DFT results

[HSE12s] Hf₂Zr₂Ir₂CoNi (space group P4̄m2) (remark: doubtful: it includes the strain energy of another functional's geometry): HfZrIrCo–HfZrIrNi mixing energy (F4̄3m endmembers as reference) = -76.79 meV atom⁻¹